Relaxed structures from a DFT study of atomic H adsorbed on Al-terminated NiAl(100)

They can include metastable forms and reference structures, such as a clean host or a free molecule. Learned potentials proposed many of the starting structures, and made any amorphous part.

A slab (Al48HNi36), relaxed in rev-vdW-DF2 with the first 48 atoms held:
85
Lattice="10.3862 0 0 -3.9947 9.5872 0 0 0 22.5" pbc="T T F"
Al 1.997 0.4 6
Al 5.992 1.198 6
Al -0.399 1.997 6
Al 3.595 2.796 6
Al 7.59 3.595 6
Al 1.198 4.394 6
Al 5.193 5.193 6
Al -1.198 5.992 6
Al 2.796 6.791 6
Al 6.791 7.59 6
Al 0.399 8.389 6
Al 4.394 9.188 6
Ni 0 0 7.44
Ni 3.995 0.799 7.44
Ni 7.989 1.598 7.44
Ni 1.598 2.397 7.44
Ni 5.593 3.196 7.44
Ni -0.799 3.995 7.44
Ni 3.196 4.794 7.44
Ni 7.19 5.593 7.44
Ni 0.799 6.392 7.44
Ni 4.794 7.19 7.44
Ni -1.598 7.989 7.44
Ni 2.397 8.788 7.44
Al 1.997 0.4 8.881
Al 5.992 1.198 8.881
Al -0.399 1.997 8.881
Al 3.595 2.796 8.881
Al 7.59 3.595 8.881
Al 1.198 4.394 8.881
Al 5.193 5.193 8.881
Al -1.198 5.992 8.881
Al 2.796 6.791 8.881
Al 6.791 7.59 8.881
Al 0.399 8.389 8.881
Al 4.394 9.188 8.881
Ni 0 0 10.321
Ni 3.995 0.799 10.321
Ni 7.989 1.598 10.321
Ni 1.598 2.397 10.321
Ni 5.593 3.196 10.321
Ni -0.799 3.995 10.321
Ni 3.196 4.794 10.321
Ni 7.19 5.593 10.321
Ni 0.799 6.392 10.321
Ni 4.794 7.19 10.321
Ni -1.598 7.989 10.321
Ni 2.397 8.788 10.321
Al 1.999 0.418 11.778
Al 5.988 1.201 11.763
Al -0.393 2.006 11.77
Al 3.6 2.793 11.782
Al 7.607 3.604 11.777
Al 1.198 4.394 11.78
Al 5.176 5.185 11.778
Al -1.203 5.995 11.782
Al 2.79 6.782 11.771
Al 6.795 7.588 11.764
Al 0.398 8.37 11.778
Al 4.394 9.188 11.754
Ni 7.989 1.586 13.219
Ni 4.794 7.203 13.22
Ni 2.408 8.794 13.22
Ni 6.381 9.583 13.22
Ni 4.014 0.762 13.259
Ni 1.59 2.451 13.302
Ni 5.635 3.192 13.26
Ni -0.747 4.008 13.302
Ni 3.141 4.779 13.304
Ni 7.148 5.596 13.259
Ni 0.807 6.336 13.304
Ni -1.617 8.026 13.26
Al 1.984 0.434 14.615
Al 6.011 1.186 14.617
Al -0.421 1.966 14.598
Al 3.637 2.768 14.594
Al 7.627 3.596 14.615
Al 5.156 5.192 14.615
Al -1.241 6.02 14.594
Al 2.818 6.823 14.597
Al 6.772 7.602 14.617
Al 0.413 8.354 14.615
Al 4.394 9.188 14.616
Al 1.197 4.393 14.815
H 1.196 4.392 16.419

A slab (Al48HNi36), relaxed in rev-vdW-DF2 with the first 48 atoms held:
85
Lattice="10.3862 0 0 -3.9947 9.5872 0 0 0 22.5" pbc="T T F"
Al 1.997 0.4 6
Al 5.992 1.198 6
Al -0.399 1.997 6
Al 3.595 2.796 6
Al 7.59 3.595 6
Al 1.198 4.394 6
Al 5.193 5.193 6
Al -1.198 5.992 6
Al 2.796 6.791 6
Al 6.791 7.59 6
Al 0.399 8.389 6
Al 4.394 9.188 6
Ni 0 0 7.44
Ni 3.995 0.799 7.44
Ni 7.989 1.598 7.44
Ni 1.598 2.397 7.44
Ni 5.593 3.196 7.44
Ni -0.799 3.995 7.44
Ni 3.196 4.794 7.44
Ni 7.19 5.593 7.44
Ni 0.799 6.392 7.44
Ni 4.794 7.19 7.44
Ni -1.598 7.989 7.44
Ni 2.397 8.788 7.44
Al 1.997 0.4 8.881
Al 5.992 1.198 8.881
Al -0.399 1.997 8.881
Al 3.595 2.796 8.881
Al 7.59 3.595 8.881
Al 1.198 4.394 8.881
Al 5.193 5.193 8.881
Al -1.198 5.992 8.881
Al 2.796 6.791 8.881
Al 6.791 7.59 8.881
Al 0.399 8.389 8.881
Al 4.394 9.188 8.881
Ni 0 0 10.321
Ni 3.995 0.799 10.321
Ni 7.989 1.598 10.321
Ni 1.598 2.397 10.321
Ni 5.593 3.196 10.321
Ni -0.799 3.995 10.321
Ni 3.196 4.794 10.321
Ni 7.19 5.593 10.321
Ni 0.799 6.392 10.321
Ni 4.794 7.19 10.321
Ni -1.598 7.989 10.321
Ni 2.397 8.788 10.321
Al 1.989 0.439 11.779
Al 6 1.159 11.779
Al -0.383 2.022 11.794
Al 3.608 2.774 11.775
Al 7.63 3.603 11.779
Al 1.189 4.38 11.756
Al 5.218 5.19 11.775
Al -1.224 5.995 11.775
Al 2.805 6.804 11.756
Al 6.751 7.582 11.779
Al 0.387 8.411 11.775
Al 4.378 9.164 11.794
Ni 3.193 4.796 13.123
Ni 0.802 6.39 13.123
Ni 10.355 0.021 13.246
Ni 8.021 1.577 13.246
Ni 5.671 3.143 13.178
Ni -1.677 8.042 13.178
Ni 3.995 0.799 13.309
Ni 7.191 5.593 13.309
Ni 1.636 2.478 13.357
Ni -0.739 4.061 13.357
Ni 4.732 7.125 13.357
Ni 2.36 8.706 13.357
Al 1.977 0.417 14.618
Al 6.013 1.18 14.618
Al -0.389 2.014 14.635
Al 3.677 2.845 14.625
Al 7.614 3.583 14.618
Al 5.18 5.1 14.624
Al -1.185 6.086 14.625
Al 6.766 7.602 14.618
Al 0.319 8.341 14.624
Al 4.384 9.172 14.635
Al 1.264 4.492 14.672
Al 2.73 6.691 14.673
H 1.997 5.593 15.918
